{"formula": "amorphous gallium-zinc oxide (1:1 Ga:Zn)", "case": "O atom (bonded to 2 Ga and 1 Zn; 3.41 Å from the defect) at interstitial H (charge +1; as a hydroxyl; nearest metals Ga at 2.4 Å, Zn at 2.6 Å, Zn at 2.9 Å, Ga at 3.2 Å and Zn at 3.2 Å)", "xc": "HSE06 on r²SCAN geometries", "remark": "such values missed their lab check; a learned potential made the glass; includes a lasting rearrangement of the glass", "C_Q (e²qQ/h) of ¹⁷O [MHz]": 5.68}
{"formula": "amorphous In-Ga oxide (In:Ga = 3:1)", "case": "O atom (bonded to 3 In and 1 Ga; 3.64 Å from the defect) at an O vacancy (charge +2; the missing O was bonded to 3 In; nearest metals In at 2.2 Å, In at 2.3 Å, In at 2.4 Å, Ga at 3.6 Å and Ga at 3.8 Å)", "xc": "r2SCAN meta-GGA", "remark": "such values missed their lab check; a learned potential made the glass; includes a lasting rearrangement of the glass", "C_Q (e²qQ/h) of ¹⁷O [MHz]": 2.94, "EFG asymmetry parameter η": 0.58}
{"formula": "amorphous indium-gallium oxide (1:1 In:Ga)", "case": "O atom (bonded to 3 In and 1 Ga; to 2 In and 1 Ga without the defect; 2.39 Å from the defect) at interstitial H (charge -1; as H on metal; nearest metals Ga at 1.8 Å, In at 2.1 Å, In at 2.3 Å, In at 3.0 Å and Ga at 3.3 Å)", "xc": "r2SCAN meta-GGA", "remark": "such values missed their lab check; a learned potential made the glass; usually not the lowest form at this charge", "C_Q (e²qQ/h) of ¹⁷O [MHz]": 2.27, "EFG asymmetry parameter η": 0.34}
{"formula": "amorphous In-Ga oxide (In:Ga = 1:5)", "case": "O atom (bonded to 2 In and 2 Ga; 3.89 Å from the defect) at interstitial H (charge +1; as a hydroxyl; nearest metals Ga at 2.3 Å, Ga at 2.5 Å, In at 2.8 Å, Ga at 2.8 Å and In at 3.3 Å)", "xc": "HSE06 on r²SCAN geometries", "remark": "such values missed their lab check; a learned potential made the glass; includes a lasting rearrangement of the glass; the sign means little, as η is near 1", "C_Q (e²qQ/h) of ¹⁷O [MHz]": -2.76}
{"formula": "amorphous In-Ga oxide (In:Ga = 2:1)", "case": "O atom (bonded to 1 In and 1 Ga; to 2 In and 1 Ga without the defect; 1.51 Å from the defect) at interstitial H (charge +1; as a hydroxyl; nearest metals In at 2.3 Å, Ga at 2.4 Å, Ga at 2.7 Å, In at 3.0 Å and In at 3.2 Å)", "xc": "HSE06 on r²SCAN geometries", "remark": "such values missed their lab check; a learned potential made the glass", "C_Q (e²qQ/h) of ¹⁷O [MHz]": -6.12}
{"formula": "amorphous indium-zinc oxide (1:2 In:Zn)", "case": "O atom (bonded to 1 In and 3 Zn; 3.56 Å from the defect) at interstitial H (charge -1; as a hydroxyl; nearest metals Zn at 2.5 Å, Zn at 2.7 Å, In at 2.8 Å, Zn at 2.8 Å and In at 3.1 Å)", "xc": "HSE06 on r²SCAN geometries", "remark": "such values missed their lab check; a learned potential made the glass; it may ionize in a larger cell; metals trap two of the electrons, and in HSE06 such forms are almost never as stable as charge +1; includes a lasting rearrangement of the glass; the sign means little, as η is near 1", "C_Q (e²qQ/h) of ¹⁷O [MHz]": -3.01}
{"formula": "amorphous gallium-zinc oxide (2:1 Ga:Zn)", "case": "O atom (bonded to 1 Ga and 2 Zn; 3.82 Å from the defect) at an O vacancy (charge 0; the missing O was bonded to 3 Ga; nearest metals Ga at 1.6 Å, Ga at 1.7 Å, Zn at 3.4 Å, Zn at 3.4 Å and Ga at 3.5 Å)", "xc": "LAK on r²SCAN geometries", "remark": "such values missed their lab check; a learned potential made the glass; includes a lasting rearrangement of the glass", "C_Q (e²qQ/h) of ¹⁷O [MHz]": 5.01}
{"formula": "amorphous 3:2:1 indium-gallium-zinc oxide", "case": "O atom (neighbours Ga at 1.81 Å (which has 4 O), Ga at 1.88 Å (5 O), In at 2.10 Å (6 O); 3.45 Å from the defect) at an O vacancy holding one H (charge +1; as H on metal; the missing O was bonded to 3 In and 1 Ga; nearest metals In at 2.1 Å, In at 2.3 Å, In at 2.3 Å, Ga at 2.4 Å and Ga at 3.7 Å)", "xc": "LAK on r²SCAN geometries", "remark": "such values missed their lab check; a learned potential made the glass; the sign means little, as η is near 1", "C_Q (e²qQ/h) of ¹⁷O [MHz]": 3.58, "EFG asymmetry parameter η": 0.94}
{"formula": "amorphous 1:3:2 indium-gallium-zinc oxide", "case": "O atom (bonded to 1 In and 2 Ga; 3.79 Å from the defect) at an O vacancy (charge +2; the missing O was bonded to 2 Ga and 1 Zn; nearest metals Ga at 1.9 Å, Zn at 2.6 Å, Ga at 2.6 Å, Ga at 3.3 Å and Zn at 3.4 Å)", "xc": "HSE06 on r²SCAN geometries", "remark": "such values missed their lab check; a learned potential made the glass", "C_Q (e²qQ/h) of ¹⁷O [MHz]": 4.62}
{"formula": "amorphous 10:1:1 indium-gallium-zinc oxide", "case": "O atom (bonded to 3 In and 1 Zn; 3.85 Å from the defect) at interstitial H (charge -1; as H on metal; nearest metals In at 1.7 Å, In at 2.0 Å, In at 3.1 Å, In at 3.5 Å and Ga at 3.7 Å)", "xc": "LAK on r²SCAN geometries", "remark": "such values missed their lab check; a learned potential made the glass; usually not the lowest form at this charge", "C_Q (e²qQ/h) of ¹⁷O [MHz]": 1.84}
{"formula": "amorphous 2:3:1 indium-gallium-zinc oxide", "case": "O atom (bonded to 2 In and 2 Ga at 1.97 to 2.22 Å), defect-free, melt-quenched sample 5", "xc": "r²SCAN with semicore states", "remark": "such values missed their lab check; a learned potential made the glass", "C_Q (e²qQ/h) of ¹⁷O [MHz]": 2.59}
{"formula": "amorphous indium-zinc oxide (1:5 In:Zn)", "case": "O atom (bonded to 2 In and 3 Zn; 3.82 Å from the defect) at an O vacancy with one H 2.7 Å away (charge -1; as H on metal; the missing O was bonded to 4 Zn; the metals nearest to the vacant site are Zn at 1.6 Å, Zn at 1.7 Å, Zn at 1.7 Å, Zn at 2.8 Å and Zn at 3.1 Å)", "xc": "LAK on r²SCAN geometries", "remark": "such values missed their lab check; a learned potential made the glass; metals trap two of the electrons, and in HSE06 such forms are almost never as stable as charge +1", "C_Q (e²qQ/h) of ¹⁷O [MHz]": -1.20}